{"compound": "cubic CdMoO₆Sr₂", "space_group": "No. 225", "method": "DFT (PBEsol)", "remark": "without LO-TO splitting", "top optical phonon [cm⁻¹]": 846}
{"compound": "tetragonal Au₃CrPd₄", "space_group": "No. 139", "method": "PET-OMat-S (machine-learned potential)", "remark": "without LO-TO splitting", "top optical phonon [cm⁻¹]": 190}
{"compound": "Pt10FeNi", "space_group": "P2/m", "method": "EAM (force field)", "remark": "not the ground state; without LO-TO splitting", "top optical phonon [cm⁻¹]": 200}
{"compound": "orthorhombic Cu₁₀Ni₅Pt", "space_group": "No. 65", "method": "MACE-MPA-0 (machine-learned potential)", "remark": "without LO-TO splitting", "top optical phonon [cm⁻¹]": 245}
{"compound": "LiYbAg2P2", "space_group": "P-3m1", "method": "PET-OMat-S (machine-learned potential)", "remark": "without LO-TO splitting", "top optical phonon [cm⁻¹]": 325}
{"compound": "Al5N2Sb3", "space_group": "Cm", "method": "PET-MAD-S 1.6 (machine-learned potential)", "remark": "without LO-TO splitting", "top optical phonon [cm⁻¹]": 699}
{"compound": "tetragonal CrTi₂Zn", "space_group": "No. 123", "method": "DFT (PBEsol)", "remark": "without LO-TO splitting", "top optical phonon [cm⁻¹]": 298}
{"compound": "triclinic C₂₃H₂₅NO₄", "space_group": "No. 2", "method": "rVV10", "remark": "doubtful: the cell isn't fully relaxed; without LO-TO splitting", "top optical phonon [cm⁻¹]": 3163}
{"compound": "Ni5PdAl2", "space_group": "I4/mmm", "method": "PET-OMat-S (machine-learned potential)", "remark": "without LO-TO splitting", "top optical phonon [cm⁻¹]": 347}
{"compound": "orthorhombic CoMo₁₁", "space_group": "No. 71", "method": "EAM (force field)", "remark": "without LO-TO splitting", "top optical phonon [cm⁻¹]": 271}
{"compound": "cubic CoLiMgPb", "space_group": "No. 216", "method": "DFT (PBEsol)", "remark": "without LO-TO splitting", "top optical phonon [cm⁻¹]": 371}
{"compound": "tetragonal Bi₂CuNaO₂S₂", "space_group": "No. 115", "method": "MACE-MPA-0+D3(BJ) (machine-learned potential)", "remark": "without LO-TO splitting", "top optical phonon [cm⁻¹]": 443}
{"compound": "trigonal Mg₄S₃Te₃Zn₂", "space_group": "No. 156", "method": "DFT (PBEsol)", "remark": "without LO-TO splitting", "top optical phonon [cm⁻¹]": 371}
{"compound": "cubic Cu₄Ge₄La₃", "space_group": "No. 217", "method": "SevenNet-l3i5 (machine-learned potential)", "remark": "without LO-TO splitting", "top optical phonon [cm⁻¹]": 284}
{"compound": "VSi4C4Sn", "space_group": "Cm", "method": "SevenNet-0 (machine-learned potential)", "remark": "without LO-TO splitting", "top optical phonon [cm⁻¹]": 824}
{"compound": "tetragonal MnNb₈", "space_group": "No. 139", "method": "MACE-MPA-0 (machine-learned potential)", "remark": "without LO-TO splitting", "top optical phonon [cm⁻¹]": 233}